Computed values

Compound; System; Method; net spin magnetization integrated over the cell [μB]; Largest local spin magnetic moment μ_spin [μB]
beta1-K2UF6; Va_F^× (5-fold site), periodic cell with 27 atoms; PBEsol; 7; 1.906